We ran r2SCAN+rVV10 on the (001) facet of monoclinic C2H4O6P2Sn2 (#14) (terminated by Sn over O, HO, H, P, C, O and Sn) and found that its perpendicular relaxation of the outermost tin atoms away from the slab's central plane is -0.38 angstrom.

We ran r²SCAN on the (110) facet of orthorhombic HfBe (#63) (terminated by Hf over Be) and found that its perpendicular relaxation of the outermost hafnium atoms away from the slab's central plane is -0.27 angstrom.

We ran r2SCAN+rVV10 on the (010) facet of monoclinic ordered SrTe0.75S0.25 (#13) (terminated by Sr2TeS over 2 Sr) and found that its perpendicular relaxation of the outermost tellurium atoms away from the slab's central plane is 0.27 angstrom, its perpendicular relaxation of the outermost sulfur atoms away from the slab's central plane is -0.31 angstrom and its perpendicular relaxation of the outermost strontium atoms away from the slab's central plane is -0.20 angstrom.

We ran r²SCAN on the (310) facet of monoclinic Fe5C2 (#15) (terminated by C over Fe) and found that its perpendicular relaxation of the outermost carbon atoms away from the slab's central plane is -0.21 angstrom.

When the (110) facet of β-WO3 (#60) (terminated by WO0.5 (out of WO) over 0.5 O (out of WO) and 2 O) is calculated with r²SCAN, the perpendicular relaxation of the outermost tungsten atoms away from the slab's central plane is -1.14 angstrom and the perpendicular relaxation of the outermost oxygen atoms away from the slab's central plane is 0.47 angstrom.

We ran r²SCAN on the (01-12) facet of rhombohedral Ca2Ir3O8 (#166) (terminated by half a plane of Ir over O) and found that its perpendicular relaxation of the outermost iridium atoms away from the slab's central plane is -0.29 angstrom.

When the (10-11) facet of trigonal SrCa2O3 (#164) (terminated by half a plane of Sr over O) is calculated with r²SCAN, the perpendicular relaxation of the outermost strontium atoms away from the slab's central plane is 0.23 angstrom.

We ran r²SCAN on the (001) facet of monoclinic Mn3Pd7 (#12) (terminated by half a plane of Mn over Pd and Pd) and found that its perpendicular relaxation of the outermost manganese atoms away from the slab's central plane is -0.26 angstrom.

We ran r²SCAN on the (001) facet of CrB-type LaGa (terminated by LaGa over LaGa) and found that its perpendicular relaxation of the outermost lanthanum atoms away from the slab's central plane is -0.05 angstrom and its perpendicular relaxation of the outermost gallium atoms away from the slab's central plane is -0.32 angstrom.

When the (101) facet of chalcopyrite-type ZnSiP2 (terminated by half a plane of P over Zn) is calculated with r²SCAN, the perpendicular relaxation of the outermost phosphorus atoms away from the slab's central plane is -0.29 angstrom.

We ran r²SCAN on the (110) surface of Mg6Ga2N (Fm-3m) (ending in half a plane of Mg over Mg2Ga2N) and found that its perpendicular relaxation of the outermost magnesium atoms away from the slab's central plane is -0.20 angstrom.

We ran r²SCAN on the (01-11) surface of Sm2O2Se (P-3m1) (ending in O over Sm) and found that its perpendicular relaxation of the outermost oxygen atoms away from the slab's central plane is -0.21 angstrom.

We ran r²SCAN on the (010) facet of orthorhombic TlFe2Se2 (#63) (terminated by Tl over Se) and found that its perpendicular relaxation of the outermost thallium atoms away from the slab's central plane is -0.45 angstrom.

When the (101) facet of tetragonal Ba3CrO5 (#140) (terminated by half a plane of O over O and Ba) is calculated with r2SCAN+U, the perpendicular relaxation of the outermost oxygen atoms away from the slab's central plane is -0.48 angstrom.

When the (10-10) surface of YbRhSn (P-62m) (ending in Yb over Rh) is calculated with r²SCAN, the perpendicular relaxation of the outermost ytterbium atoms away from the slab's central plane is -0.12 angstrom.

We ran r2SCAN+rVV10 on the (010) facet of monoclinic C10H8Br4CdN2 (#14) (terminated by H over Br, C (out of CN), half a plane of C, H, half a plane of C, half a plane of C, H, half a plane of C, N (out of CN), H and Br) and found that its perpendicular relaxation of the outermost hydrogen atoms away from the slab's central plane is -0.18 angstrom.

When the (001) facet of orthorhombic C8H6Br2CdN4 (#63) (terminated by Br over CdC8N4H6) is calculated with r2SCAN+rVV10, the perpendicular relaxation of the outermost bromine atoms away from the slab's central plane is 0.11 angstrom.

When the (100) facet of orthorhombic BaSi2 (terminated by Ba over Si, Ba and 3 Si) is calculated with r²SCAN, the perpendicular relaxation of the outermost barium atoms away from the slab's central plane is -0.27 angstrom.

When the (001) facet of monoclinic Ba2SiTe4 (#11) (terminated by Ba over Te) is calculated with r2SCAN+rVV10, the perpendicular relaxation of the outermost barium atoms away from the slab's central plane is -0.40 angstrom.

When the (101) facet of tetragonal SmCu2Ge2 (#139) (terminated by half a plane of Sm over Cu) is calculated with r²SCAN, the perpendicular relaxation of the outermost samarium atoms away from the slab's central plane is -0.33 angstrom.

When the (10-10) surface of BaIr2O6 (P-31m) (ending in half a plane of Ir over half a plane of O, half a plane of O, half a plane of Ir and BaO2) is calculated with r²SCAN, the perpendicular relaxation of the outermost iridium atoms away from the slab's central plane is -0.76 angstrom.

We ran r²SCAN on the (111) surface of V6GaSi (Pm-3) (ending in half a plane of Si over 3 V) and found that its perpendicular relaxation of the outermost silicon atoms away from the slab's central plane is -0.27 angstrom.

When the (001) facet of orthorhombic Mn5Ga2B2 (#64) (terminated by half a plane of MnGa2 over B) is calculated with r²SCAN, the perpendicular relaxation of the outermost manganese atoms away from the slab's central plane is 0.24 angstrom.

We ran r²SCAN on the (011) facet of triclinic Gd2Cu(SO4)2(TeO3)2 (#2) (terminated by half a plane of O over O, half a plane of S, O, half a plane of O and Gd) and found that its perpendicular relaxation of the outermost oxygen atoms away from the slab's central plane is -0.13 angstrom.

We ran r2SCAN+U on the (100) facet of monoclinic FeB4O7 (#11) (terminated by BO over 3 O) and found that its perpendicular relaxation of the outermost oxygen atoms away from the slab's central plane is -0.04 angstrom and its perpendicular relaxation of the outermost boron atoms away from the slab's central plane is -0.35 angstrom.

We ran r2SCAN+rVV10 on the (010) facet of orthorhombic Ba2LaAlTe5 (#36) (terminated by LaTe over Te) and found that its perpendicular relaxation of the outermost lanthanum atoms away from the slab's central plane is -0.24 angstrom and its perpendicular relaxation of the outermost tellurium atoms away from the slab's central plane is 0.04 angstrom.

When the (100) facet of cubic ordered Hg0.75Cd0.25Te (#215) (terminated by half a plane of Hg over 2 Te) is calculated with r2SCAN+rVV10, the perpendicular relaxation of the outermost mercury atoms away from the slab's central plane is -1.43 angstrom.

When the (311) facet of orthorhombic Y2CuO4 (#64) (terminated by half a plane of O over 2 O and O) is calculated with r²SCAN, the perpendicular relaxation of the outermost oxygen atoms away from the slab's central plane is -0.45 angstrom.

When the (101) facet of rutile NiF2 (#136) (terminated by F over Ni) is calculated with r2SCAN+U, the perpendicular relaxation of the outermost fluorine atoms away from the slab's central plane is -0.06 angstrom.

When the (001) facet of monoclinic Ba3Ge2N2 (#11) (terminated by BaGe over N) is calculated with r2SCAN+rVV10, the perpendicular relaxation of the outermost barium atoms away from the slab's central plane is -0.02 angstrom.

When the (001) facet of orthorhombic GdCoSi2 (#63) (terminated by GdCoSi2 over GdCoSi2) is calculated with r²SCAN, the perpendicular relaxation of the outermost silicon atoms away from the slab's central plane is -0.01 angstrom, the perpendicular relaxation of the outermost gadolinium atoms away from the slab's central plane is -0.05 angstrom and the perpendicular relaxation of the outermost cobalt atoms away from the slab's central plane is 0.06 angstrom.

We ran r²SCAN on the (010) surface of Ti (Fmmm) (ending in Ti over Ti) and found that its perpendicular relaxation of the outermost titanium atoms away from the slab's central plane is -0.11 angstrom.